Formula, Space group, Case, Method, Result
hexagonal strontium indium phosphide (SrIn₂P₂), P6₃/mmc, "under uniaxial strain of +3% in the [0001] direction, other dimensions fixed", HSE06@PBE, theoretical direct band gap 1.030 eV
monoclinic VNbAs₂Cl₂, P2/m, +3% isotropic strain within the (010) plane, DFT (PBEsol), d_max from Cl to its first coordination shell 2.507 Å; strain along the (010) plane normal -1.757 %